{"formula": "InNi2SbO6", "sg": "R3", "xc": "r2SCAN", "net magnetic moment μ [Bohr magnetons per atom]": 0.00}
{"formula": "Pd6YCa", "sg": "P4/mmm", "xc": "r2SCAN", "net magnetic moment μ [Bohr magnetons per atom]": 0.00}
{"formula": "AuCsTe2Se", "sg": "C2/c", "xc": "r2SCAN+rVV10", "net magnetic moment μ [Bohr magnetons per atom]": 0.00}
{"formula": "Fr3As2Cl9", "sg": "Pnma", "xc": "r2SCAN+rVV10", "net magnetic moment μ [Bohr magnetons per atom]": 0.00}